DFT results

| formula | symmetry | case | functional | remark | result |
|---|---|---|---|---|---|
| LaLuCu2O2Se2 | P4mm | -2.4% uniaxial strain along [100], other dimensions held | r²SCAN | - | mean nearest-neighbour distance 2.354 Å; minimum first-shell distance around Se 2.470 Å; first-shell Se bond distance (max.) 2.502 Å |
| LaHgSbO | P4/nmm | lattice fixed to that of LaHgAsO | r²SCAN | - | mean nearest-neighbour distance 2.634 Å; avg. NN distance at the Sb site (4 neighbors) 2.867 Å |
| Mn2CoGe | F-43m | [001] axis strained uniaxially by +1.5% | MS-PBEl | - | cell volume per atom 13 Å³ per atom |
| RbMg4As3 | P4/mmm | lattice fixed to that of RbMg4Sb3 | r2SCAN+D4 | - | theoretical lowest direct bandgap 1.479 eV |
| MgPd2Cd | Fm-3m | - | r²SCAN | - | density ρ 8.860 g/cm^3; mean nearest-neighbour distance 2.771 Å; a-axis length 6.399 Å; avg. NN distance at the Cd site (8 neighbors) 2.771 Å |
| ZnLa2VO6 | R-3 | - | r2SCAN+D3(BJ) | - | maximum local spin moment 0.829 Bohr magnetons |
| InGa2BP4 | R3m | (0001)-plane biaxial strain: +0.5% | evGW0@r2SCAN | - | theoretical energy gap 0.9 eV |
| cerium oxyselenide | P-3m1 | - | MACE-MPA-0 (machine-learned potential) | without LO-TO splitting | ω_max(Γ) 344 1/cm |
| InCdGaF6 | P312 | (0001)-plane biaxial strain: +2.4% | GGA-PBEsol | without LO-TO splitting | ω_max(Γ) 475 1/cm |
| WMo2S5Te | P3m1 | - | r2SCAN+D3(BJ) | - | cell volume per atom 19 Å³ per atom |
| AuPbBi | F-43m | on the lattice of AuSnBi | rev-vdW-DF2 | without LO-TO splitting | ω_max(Γ) 90 1/cm |
| ordered GeSe0.25Te0.75 | Cmmm | - | GGA-PBEsol | - | min. optical phonon freq. at Γ (imag. as negative) -86.82 1/cm |
| Sr4PtAu | P4/mmm | - | HISS | - | D(E) averaged from about 0.2 eV below to about 0.2 eV above EF 0.409 states/eV per atom |
| BaSrPH | P63mc | - | GGA-PBEsol | - | me* 1.60 mₑ |
| RuRh3Sn8 | P422 | - | r²SCAN | - | formation energy per atom -0.3 eV per atom |
| ordered Cd0.2Zn0.8S0.2Se0.8 | R3m | - | r²SCAN | - | min. optical phonon freq. at Γ (imag. as negative) 30.78 1/cm |
| CuPt-type PdAg | - | - | GGA-PBEsol | - | formation energy per atom -0.1 eV per atom |
| PtAu2In | I-4m2 | - | GGA-PBEsol | - | formation energy per atom -0.2 eV per atom |
| CaClI | C2/m | [001] axis strained uniaxially by +1.5% | SevenNet-l3i5+D3(BJ) (machine-learned potential) | - | cell volume per atom 34 Å³ per atom |
| Cu2CdGeSeSTe2 | Cm | - | DFT-LDA | doubtful: it includes the strain energy of another functional's geometry | formation energy per atom -0.2 eV per atom |
| CsLiHfBr4Cl2 | C2 | - | rev-vdW-DF2 | - | formation energy per atom -1.9 eV per atom |
| BaPtSb2 | P2/m | - | HSE | - | cell volume per atom 29 Å³ per atom |
| gallium monoxide | Immm | - | PET-OMAD-S (machine-learned potential) | - | lattice thermal conductivity at 300 K, averaged over x, y and z 11.86 W/mK; lattice thermal conductivity (κxx + κyy + κzz)/3 at 300 K with one isotope per element 11.94 W/mK |
| MoAu | P21/m | - | r²SCAN | - | avg. NN distance at the Mo site (12 neighbors) 2.863 Å |
| Al2PN | P-4m2 | - | PET-MAD-S 1.6 (machine-learned potential) | - | cell volume per atom 15 Å³ per atom |
| KAgSnCl6 | P312 | - | TASK | - | theoretical energy gap 2.8 eV |
| MoPtZn | P4mm | - | AM05 | - | theoretical energy gap 0.0 eV |
| MgCd2S2Te | P3m1 | (0001)-plane biaxial strain: +4.5% | DSH | - | theoretical lowest direct bandgap 1.720 eV |
| YHgO6I | P312 | - | GGA-PBEsol | - | Debye temperature derived from elastic moduli 355.2 K |
| CsKCd2SPo2 | Cm | biaxially strained by +3.6% in the (001) plane, cell otherwise fixed | HSE | - | min. optical phonon freq. at Γ (imag. as negative) 35.65 1/cm |
| LiIn2SbTe2 | I-4m2 | - | TM | - | me* 0.09 mₑ |
| Sr2Ca2Ru4SiGe3 | I4mm | - | r²SCAN | - | D(E) averaged from about 0.4 eV below to about 0.4 eV above EF 0.389 states/eV per atom; highest Gamma-point phonon wavenumber of the calculated cell 367.9 1/cm; excess enthalpy over a mechanical mixture of P4mm SrCaRu2Ge2 and P4mm SrCaRu2Si2 -4.131 meV/atom |